First-principles data

| crystal | space group | case | functional | V/N [A^3/atom] |
|---|---|---|---|---|
| B20 chromium monogermanide | - | at 9 GPa | PBEsol | 12.4 |
| Pb4GeS5 | I4 | - | r²SCAN+rVV10 | 25.1 |
| PdTl₂F₆ | P3̄m1 | - | PBEsol | 15.6 |
| TiPt₃Ag₂ | Cmmm | - | BEEF-vdW | 16.5 |